Simulation summary

r2SCAN+rVV10 predicts that an unsupported (100) nanosheet comprising 8 cationic layers of t-ZrO2 (P42/nmc) (reference cell for hkl: 3.6 × 3.6 × 5.2 Å, adsorbate loading per face: 4 H2O per 37 Å²) (remark: the same calculation in HSE06 missed its lab check; some molecules are loosely bound and turn easily; sensitive to the arrangement of H; the k-mesh can miss a band edge) has an ionisation energy from the bulk band edge (mean of both faces) of 7.41 eV.